Computed values

## cubic Y2O3 in Ia-3, Bi on Y's site, charge -3, spin 1/2, on the Y site with 6 O at a mean 2.28 Å, about C1 symmetry, nucleus: O with 4 Y at 2.23 to 2.33 Å, 3.49 Å from the atom with the most spin
hybrid DFT (HSE06) results
remark: this charge is never the stable one
¹⁷O HFC principal value Aii (lowest in magnitude): -9.92 MHz
principal component of A(¹⁷O) with the second-largest magnitude: -10.2 MHz
¹⁷O principal hyperfine coupling constant (largest in magnitude): -19.5 MHz
core contribution to the ¹⁷O Fermi contact term: 2.31 MHz

## tetragonal HfSiO₄ in No. 141, (Y_Hf + Hᵢ) complex, charge +1, spin 1/2, about C1 symmetry, nucleus: O with 1 Si at 1.66 Å and 2 Hf at 2.20 to 2.26 Å, 2.43 Å from the atom with the most spin
hybrid DFT (HSE06) results
¹⁷O HFC principal value Aii (lowest in magnitude): 7.59 MHz
principal component of A(¹⁷O) with the second-largest magnitude: 8.71 MHz
¹⁷O principal hyperfine coupling constant (largest in magnitude): -137 MHz
core contribution to the ¹⁷O Fermi contact term: 40.7 MHz

## ordered Hf₀.₅Zr₀.₅O₂ in No. 7, point defect Co_Hf, polar orthorhombic phase, Hf and Zr in alternate (001) planes, charge +1, spin 1, about C1 symmetry, nucleus: O with 2 Hf at 2.01 to 2.23 Å and 1 Zr at 2.16 Å, 4.01 Å from the atom with the most spin
hybrid DFT (HSE06) results
remark: a lower, rearranged state exists; the ground state is unsure
¹⁷O HFC principal value Aii (lowest in magnitude): -0.39 MHz
principal component of A(¹⁷O) with the second-largest magnitude: -0.46 MHz
¹⁷O principal hyperfine coupling constant (largest in magnitude): -11.3 MHz
core contribution to the ¹⁷O Fermi contact term: 2.90 MHz

## m-ZrO₂, (F_O + Ti_Zr) complex, charge -1, spin 1, on the O site with 3 Zr at a mean 2.09 Å, about C1 symmetry, nucleus: O with 3 Zr at 2.11 to 2.22 Å and 1 Ti at 2.18 Å, 2.18 Å from the atom with the most spin
hybrid DFT (HSE06) results
¹⁷O HFC principal value Aii (lowest in magnitude): -1.34 MHz
principal component of A(¹⁷O) with the second-largest magnitude: 2.17 MHz
¹⁷O principal hyperfine coupling constant (largest in magnitude): 4.22 MHz
core contribution to the ¹⁷O Fermi contact term: 0.57 MHz

## monoclinic HfO₂, (S_O + Ti_Hf) complex, charge -1, spin 1/2, on the O site with 3 Hf at a mean 2.08 Å, about C1 symmetry, nucleus: O with 1 Ti at 2.02 Å and 3 Hf at 2.10 to 2.20 Å, 2.02 Å from the atom with the most spin
hybrid DFT (HSE06) results
¹⁷O HFC principal value Aii (lowest in magnitude): -3.07 MHz
principal component of A(¹⁷O) with the second-largest magnitude: 4.20 MHz
¹⁷O principal hyperfine coupling constant (largest in magnitude): 5.65 MHz
core contribution to the ¹⁷O Fermi contact term: 1.13 MHz

## anatase (TiO₂), point defect Co_Ti, charge +1, spin 1, about Cs symmetry, nucleus: O with 1 Co at 1.90 Å and 2 Ti at 1.92 to 1.98 Å, 1.9 Å from the atom with the most spin, mean of 2 alike
hybrid DFT (HSE06) results
remark: a lower, rearranged state exists
¹⁷O HFC principal value Aii (lowest in magnitude): -2.41 MHz
principal component of A(¹⁷O) with the second-largest magnitude: 2.73 MHz
¹⁷O principal hyperfine coupling constant (largest in magnitude): -6.50 MHz
core contribution to the ¹⁷O Fermi contact term: -1.18 MHz

## beta-Ga2O3 in C2/m, In on Ga's site next to Mg on Ga's site, charge 0, spin 1/2, on the Ga site with 6 O at a mean 2.00 Å and the Ga site with 6 O at a mean 2.00 Å, about C1 symmetry, nucleus: O with 2 Ga at 1.80 to 1.82 Å and 1 Mg at 1.97 Å, 2.87 Å from the atom with the most spin
hybrid DFT (HSE06) results
¹⁷O HFC principal value Aii (lowest in magnitude): 0.11 MHz
principal component of A(¹⁷O) with the second-largest magnitude: 0.27 MHz
¹⁷O principal hyperfine coupling constant (largest in magnitude): -15.3 MHz
core contribution to the ¹⁷O Fermi contact term: 4.07 MHz

## hexagonal La₂O₃, (Hf_La + Hf_La) complex, charge +1, spin 1/2, about C1 symmetry, nucleus: O with 1 Hf at 2.02 Å and 3 La at 2.46 to 2.72 Å, part of the defect, 2.02 Å from the atom with the most spin
hybrid DFT (HSE06) results
remark: this charge is never the stable one
¹⁷O HFC principal value Aii (lowest in magnitude): -8.27 MHz
principal component of A(¹⁷O) with the second-largest magnitude: -8.28 MHz
¹⁷O principal hyperfine coupling constant (largest in magnitude): -11.4 MHz
core contribution to the ¹⁷O Fermi contact term: 0.52 MHz

## MgO, (Sc_Mg + V_Mg) complex, charge +1, spin 1, about C2v symmetry, nucleus: O with 6 Mg at 2.06 to 2.13 Å, 2.94 Å from the atom with the most spin, mean of 2 alike
hybrid DFT (HSE06) results
remark: HSE06, which gave the structure, may spread the hole too far
¹⁷O HFC principal value Aii (lowest in magnitude): 1.58 MHz
principal component of A(¹⁷O) with the second-largest magnitude: 1.66 MHz
¹⁷O principal hyperfine coupling constant (largest in magnitude): -5.67 MHz
core contribution to the ¹⁷O Fermi contact term: 1.93 MHz

## Si2N2O in Cmc21, N on O's site next to O on N's site, charge -1, spin 1/2, about C1 symmetry, nucleus: O with 2 Si at 1.62 Å, 3.5 Å from the atom with the most spin
hybrid DFT (HSE06) results
remark: this charge is never the stable one
¹⁷O HFC principal value Aii (lowest in magnitude): -5.91 MHz
principal component of A(¹⁷O) with the second-largest magnitude: -5.95 MHz
¹⁷O principal hyperfine coupling constant (largest in magnitude): -10.2 MHz
core contribution to the ¹⁷O Fermi contact term: 0.81 MHz

## rutile GeO₂ in No. 136, (N_O + N_O) complex, charge 0, spin 1, about C2h symmetry, nucleus: O with 3 Ge at 1.88 to 1.92 Å, 2.69 Å from the atom with the most spin, mean of 4 alike
hybrid DFT (HSE06) results
¹⁷O HFC principal value Aii (lowest in magnitude): -1.53 MHz
principal component of A(¹⁷O) with the second-largest magnitude: -1.62 MHz
¹⁷O principal hyperfine coupling constant (largest in magnitude): -6.76 MHz
core contribution to the ¹⁷O Fermi contact term: 1.19 MHz

## alpha-Al₂O₃ in No. 167, (N_O + Si_Al) complex, charge -1, spin 1/2, about C1 symmetry, nucleus: O with 3 Al at 1.78 to 1.90 Å, 2.36 Å from the atom with the most spin
hybrid DFT (HSE06) results
remark: this charge is never the stable one
¹⁷O HFC principal value Aii (lowest in magnitude): -62.9 MHz
principal component of A(¹⁷O) with the second-largest magnitude: -62.9 MHz
¹⁷O principal hyperfine coupling constant (largest in magnitude): -91.6 MHz
core contribution to the ¹⁷O Fermi contact term: 6.54 MHz

## ZnO, (Na_Zn + V_O) complex, charge 0, spin 1/2, about Cs symmetry, nucleus: O with 4 Zn at 1.93 to 2.01 Å, 3.24 Å from the atom with the most spin, mean of 2 alike
hybrid DFT (HSE06) results
remark: this charge is never the stable one
¹⁷O HFC principal value Aii (lowest in magnitude): -18.5 MHz
principal component of A(¹⁷O) with the second-largest magnitude: -18.5 MHz
¹⁷O principal hyperfine coupling constant (largest in magnitude): -32.3 MHz
core contribution to the ¹⁷O Fermi contact term: 3.43 MHz

## alpha-quartz SiO₂ in No. 154, (Ga_Si + Naᵢ) complex, charge +1, spin 1/2, about C1 symmetry, nucleus: O with 1 Si at 1.70 Å and 1 Ga at 1.97 Å, with the most spin
hybrid DFT (HSE06) results
remark: HSE06, which gave the structure, may spread the hole too far
¹⁷O HFC principal value Aii (lowest in magnitude): 75.4 MHz
principal component of A(¹⁷O) with the second-largest magnitude: 76.8 MHz
¹⁷O principal hyperfine coupling constant (largest in magnitude): -299 MHz
core contribution to the ¹⁷O Fermi contact term: 105 MHz

## monoclinic InGaZnO₄ in No. 10, (Li_Zn + Zn_Ga) complex, Ga and Zn ordered in rows, charge -1, spin 1/2, about C1 symmetry, nucleus: O with 1 Li at 1.95 Å and 2 Zn at 1.97 to 2.01 Å, with the most spin
hybrid DFT (HSE06) results
¹⁷O HFC principal value Aii (lowest in magnitude): 79.5 MHz
principal component of A(¹⁷O) with the second-largest magnitude: 81.3 MHz
¹⁷O principal hyperfine coupling constant (largest in magnitude): -308 MHz
core contribution to the ¹⁷O Fermi contact term: 111 MHz

## rutile SnO₂, point defect W_Sn, charge +1, spin 1/2, about D2h symmetry, nucleus: O with 1 W at 1.95 Å and 2 Sn at 2.15 Å, 1.95 Å from the atom with the most spin, mean of 2 alike
hybrid DFT (HSE06) results
remark: sensitive to the k-mesh
¹⁷O HFC principal value Aii (lowest in magnitude): -0.09 MHz
principal component of A(¹⁷O) with the second-largest magnitude: 1.82 MHz
¹⁷O principal hyperfine coupling constant (largest in magnitude): 4.87 MHz
core contribution to the ¹⁷O Fermi contact term: -2.05 MHz